{"compound": "gaseous Ti(OMe)4(OMe2)", "system": "name: (dimethyl ether)tetramethoxotitanium", "method": "ωB97M-V//ωB97X-D3(BJ)", "E(cation, optimized) − E(cation, neutral geometry) [eV]": -1.11}
{"compound": "gaseous MoF5(SMe)", "system": "name: pentafluoro(methanethiolato)molybdenum", "method": "ωB97M-V//ωB97X-D3(BJ)", "remark": "the ion is at best metastable", "E(cation, optimized) − E(cation, neutral geometry) [eV]": -0.95}
{"compound": "gaseous BH(iPr)2", "system": "name: diisopropylborane", "method": "ωB97M-V//ωB97X-D3(BJ)", "E(cation, optimized) − E(cation, neutral geometry) [eV]": -0.80}